First-principles data

formula; symmetry; system; functional; work function [eV]
Zr2Ag; I4/mmm; (105) surface; r2SCAN; 3.75
Mg₃Mn₄Si₄ (magnesium manganese silicide); Immm; (1 2 1) surface plane; r2SCAN; 4.19
Hf6C; P-31m; (11-21) surface; LDA; 4.11
MnP-type palladium monogermanide (1 0 1); -; -; RPBE; 4.54
PtGe2; Fm-3m; (111) surface; r2SCAN; 4.41
BaBiO3; Pm-3m; (100) surface; r2SCAN+rVV10; 4.79
marcasite-type OsP2; Pnnm; (101) surface; r2SCAN+rVV10; 5.11
Ti₆Ge₅ (titanium germanide); Ibam; (0 1 0) surface plane; r2SCAN; 4.45
Mg2PdCu3; R-3m; (01-12) surface; r2SCAN; 4.00
PrNiSi₂ (praseodymium nickel silicide); Cmcm; (0 0 1) surface plane, NM calculation; PBEsol; 3.94
LaPd3O4; Pm-3n; (211) surface; r2SCAN; 4.54
WAl; Fd-3m; (111) surface; r2SCAN; 4.63